First-principles data

C15H13Br2MnN3 (space group P-1)
functional: r²SCAN+rVV10
per-atom electron population of the occupied N(2p) states: 3.7
nitrogen 2p band centre (filled states only, valence band top at zero): -6.03 eV
per-atom electron population of the occupied H(1s) states: 0.6
hydrogen 1s band centre (filled states only, valence band top at zero): -6.83 eV
per-atom electron population of the occupied Mn(3d) states: 5.2
manganese 3d band centre (filled states only, valence band top at zero): -2.03 eV

RbPaOSe2 (space group No. 11)
functional: r²SCAN+rVV10 shifted to the HSE06 gap
refractive index n (λ → ∞): 2.19
high-frequency dielectric constant: 4.81
index of refraction at 589 nm: 2.34
Δn (long-wavelength limit): 0.307
birefringence at 589 nm: 0.418
Abbe value: 9.8